Simulation summary

| Formula | Case | Theory | Remark | Result |
|---|---|---|---|---|
| monoclinic zirconium dioxide | arsenic on the oxygen site, lowest-energy structure taken separately for each charge | DFT (r2SCAN) | not checked against measurements | lowest of the three principal elastic dipole components, charge +1, Fermi level pinned to the VBM (positive = lattice dilation) 11.8 eV; second-largest principal value of the elastic dipole tensor Pij at q = +1 with the Fermi level at the valence band edge (positive sign for expansion) 14.6 eV; P_max(q = +1, EF = E_VBM), largest eigenvalue of the elastic dipole tensor (positive = expansion) 23.4 eV |
| diamond cubic silicon | divacancy, lowest-energy structure taken separately for each charge | hybrid DFT (HSE06) | the spin is unsure | lowest of the three principal elastic dipole components, charge -1, Fermi level pinned to the VBM (positive = lattice dilation) -29.3 eV; second-largest principal value of the elastic dipole tensor Pij at q = -1 with the Fermi level at the valence band edge (positive sign for expansion) -12.4 eV; P_max(q = -1, EF = E_VBM), largest eigenvalue of the elastic dipole tensor (positive = expansion) -8.0 eV |
| β-silicon nitride | iridium interstitial, lowest-energy structure taken separately for each charge | hybrid DFT (HSE06) | the supercell may bias an open shell's anisotropy; not checked against measurements | lowest of the three principal elastic dipole components, charge +1, Fermi level pinned to the VBM (positive = lattice dilation) 4.6 eV; second-largest principal value of the elastic dipole tensor Pij at q = +1 with the Fermi level at the valence band edge (positive sign for expansion) 4.6 eV; P_max(q = +1, EF = E_VBM), largest eigenvalue of the elastic dipole tensor (positive = expansion) 6.3 eV |
| α-aluminum oxide | complex of nitrogen on the oxygen site and carbon on the aluminum site, lowest-energy structure taken separately for each charge | hybrid DFT (HSE06) | not checked against measurements | lowest of the three principal elastic dipole components, charge -2, Fermi level pinned to the VBM (positive = lattice dilation) 7.8 eV; second-largest principal value of the elastic dipole tensor Pij at q = -2 with the Fermi level at the valence band edge (positive sign for expansion) 18.7 eV; P_max(q = -2, EF = E_VBM), largest eigenvalue of the elastic dipole tensor (positive = expansion) 27.5 eV |
| cubic diamond (carbon) | copper interstitial, at the lowest point of the migration energy curve | DFT (r2SCAN) | a rival form or path lies close; this method missed its lab check | lowest eigenvalue of the elastic dipole tensor in charge state 0 (positive for lattice expansion) 21.6 eV; median of the three elastic dipole tensor eigenvalues for the defect with charge 0 (positive when the crystal tends to expand) 27.0 eV; P1 in the 0 charge state (elastic dipole principal values ordered P1 ≥ P2 ≥ P3, positive for dilatation of the crystal) 93.5 eV |
| w-aluminum nitride | palladium on the aluminum site, lowest-energy structure taken separately for each charge | DFT (r2SCAN) | not checked against measurements | lowest of the three principal elastic dipole components, charge +1, Fermi level pinned to the VBM (positive = lattice dilation) 7.3 eV; second-largest principal value of the elastic dipole tensor Pij at q = +1 with the Fermi level at the valence band edge (positive sign for expansion) 7.3 eV; P_max(q = +1, EF = E_VBM), largest eigenvalue of the elastic dipole tensor (positive = expansion) 7.7 eV |
| monoclinic hafnia | complex of carbon on the oxygen site and carbon on the oxygen site, lowest-energy structure taken separately for each charge | hybrid DFT (HSE06) | not checked against measurements | lowest eigenvalue of the elastic dipole tensor in charge state 0 (positive for lattice expansion) 0.6 eV; median of the three elastic dipole tensor eigenvalues for the defect with charge 0 (positive when the crystal tends to expand) 8.5 eV; P1 in the 0 charge state (elastic dipole principal values ordered P1 ≥ P2 ≥ P3, positive for dilatation of the crystal) 21.3 eV |
| wurtzite beryllia | oxygen vacancy defect, lowest-energy structure taken separately for each charge | DFT (r2SCAN) | not checked against measurements | lowest eigenvalue of the elastic dipole tensor in charge state 0 (positive for lattice expansion) -2.9 eV; median of the three elastic dipole tensor eigenvalues for the defect with charge 0 (positive when the crystal tends to expand) -2.4 eV; P1 in the 0 charge state (elastic dipole principal values ordered P1 ≥ P2 ≥ P3, positive for dilatation of the crystal) -2.4 eV |